{"formula": "Y3Co4Si4", "sg": "I-43m", "xc": "r2SCAN", "formation energy relative to the convex hull [meV atom⁻¹]": 51}
{"formula": "MgGa2V3O8", "sg": "C2", "xc": "r2SCAN", "formation energy relative to the convex hull [meV atom⁻¹]": 0.0, "crystal binding energy relative to isolated atoms [eV per atom]": 5.66, "calculated density [g/cm3]": 5.11}
{"formula": "MgIn6Ga", "sg": "P4/mmm", "xc": "r2SCAN", "formation energy relative to the convex hull [meV atom⁻¹]": 65}
{"formula": "V4GaAl4", "sg": "I4/mmm", "xc": "r2SCAN", "formation energy relative to the convex hull [meV atom⁻¹]": 105}
{"formula": "In12Ga7Sn", "sg": "R-3", "xc": "r2SCAN", "formation energy relative to the convex hull [meV atom⁻¹]": 98}
{"formula": "ZnIn6Ga3", "sg": "P21/c", "xc": "r2SCAN", "formation energy relative to the convex hull [meV atom⁻¹]": 51}
{"formula": "Nb3Mn7FeIn", "sg": "P3m1", "xc": "r2SCAN", "formation energy relative to the convex hull [meV atom⁻¹]": 51}
{"formula": "Fe3RhAl4", "sg": "P4/mmm", "xc": "r2SCAN", "formation energy relative to the convex hull [meV atom⁻¹]": 40, "total DOS at the Fermi energy [per eV per atom]": 0.26, "bare Sommerfeld coefficient [mJ/(mol K²)]": 4.88}